{"compound": "monoclinic NaRbH2O2", "space_group": "Pm, monoclinic", "method": "GGA-PBE", "V/N [Å³/atom]": 17}